Calculated properties

- tetragonal La6Fe11Al3 (I4cm, no. 108): r²SCAN density 6.24 g/cm³, energy above competing phases 38 meV/atom, cohesive energy 4.39 eV/atom, states at Fermi level 0.81 per eV per atom
- monoclinic GaAlTe3 (Cc, no. 9): r²SCAN density 4.91 g/cm³, energy above competing phases 7 meV/atom, cohesive energy 3.12 eV/atom
- MgFeCo (Imma): r²SCAN density 5.54 g/cm³, energy above competing phases 192 meV/atom, cohesive energy 3.65 eV/atom, states at Fermi level 0.54 per eV per atom
- orthorhombic ordered SnSe0.5S0.5 (Pmn21, no. 31): r²SCAN+rVV10 density 5.59 g/cm³, energy above competing phases 5 meV/atom, cohesive energy 3.67 eV/atom
- tetragonal ordered MgSn0.5Si0.5P2 (I-4, no. 82): r²SCAN density 2.90 g/cm³, energy above competing phases 4 meV/atom, cohesive energy 3.58 eV/atom
- orthorhombic CsTiVF6 (Imma, no. 74): r²SCAN+U density 3.87 g/cm³, energy above competing phases -6 meV/atom
- haydeeite (Cu3Mg(OH)6Cl2): r²SCAN+U density 3.32 g/cm³, energy above competing phases -22 meV/atom
- cubic InN: r²SCAN density 6.85 g/cm³, energy above competing phases 13 meV/atom, cohesive energy 3.68 eV/atom, states at Fermi level 0.00 per eV per atom; vs measured: density = 6.97 g/cm³ (cubic, X-ray); InN (wurtzite, P63mc): cohesive energy = 3.98 eV per atom
- tetragonal AgSnTe2 (P4/mmm, no. 123): r²SCAN density 7.12 g/cm³, energy above competing phases 65 meV/atom, cohesive energy 2.80 eV/atom, states at Fermi level 0.54 per eV per atom
- orthorhombic MgTi4N5 (Immm, no. 71): r²SCAN density 4.99 g/cm³, energy above competing phases 7 meV/atom, cohesive energy 6.24 eV/atom, states at Fermi level 0.30 per eV per atom
- cubic ScTi2W (Fm-3m, no. 225): PBEsol density 7.90 g/cm³, energy above competing phases 163 meV/atom, states at Fermi level 1.82 per eV per atom
- BaPtTeO6 (P312): r²SCAN density 6.62 g/cm³, energy above competing phases -53 meV/atom, cohesive energy 4.56 eV/atom
- 1T-HfSe2: r²SCAN+rVV10 density 7.38 g/cm³, energy above competing phases -212 meV/atom, cohesive energy 5.58 eV/atom; vs measured: density = 7.46 g/cm³
- orthorhombic Ba2GeSe (Cmcm, no. 63): r²SCAN density 4.97 g/cm³, energy above competing phases 37 meV/atom, cohesive energy 4.14 eV/atom, states at Fermi level 0.21 per eV per atom
- monoclinic Mo3N2 (C2/m, no. 12): r²SCAN density 9.38 g/cm³, energy above competing phases 39 meV/atom, cohesive energy 5.69 eV/atom, states at Fermi level 0.22 per eV per atom
- MnSn(PO4)2 (P21/m): r²SCAN+U density 4.07 g/cm³, energy above competing phases 32 meV/atom
- A-site-ordered perovskite DyCu3Mn4O12: r²SCAN density 6.72 g/cm³, energy above competing phases 3 meV/atom, states at Fermi level 0.20 per eV per atom
- monoclinic Ba2Ni(OH)6 (P21/c, no. 14): r²SCAN+U density 4.57 g/cm³, energy above competing phases -11 meV/atom
- tetragonal In2GeSe (I-42d, no. 122): r²SCAN+rVV10 density 5.42 g/cm³, energy above competing phases 15 meV/atom, cohesive energy 3.33 eV/atom
- hexagonal BaGdPd2P2 (P63/mmc, no. 194): r²SCAN density 7.23 g/cm³, energy above competing phases 3 meV/atom, cohesive energy 4.73 eV/atom, states at Fermi level 0.26 per eV per atom
- zircon-type ScAsO4: r²SCAN density 4.41 g/cm³, energy above competing phases -117 meV/atom, cohesive energy 5.51 eV/atom
- cubic SrRu2 (Fd-3m, no. 227): r²SCAN density 8.25 g/cm³, energy above competing phases 339 meV/atom, cohesive energy 4.45 eV/atom, states at Fermi level 0.77 per eV per atom
- trigonal DyMg5Bi4 (P-3m1, no. 164): r²SCAN density 6.52 g/cm³, energy above competing phases 49 meV/atom, states at Fermi level 0.27 per eV per atom
- monoclinic Na7Cd5 (C2/m, no. 12): r²SCAN+rVV10 density 3.73 g/cm³, energy above competing phases 35 meV/atom, cohesive energy 1.25 eV/atom, states at Fermi level 0.40 per eV per atom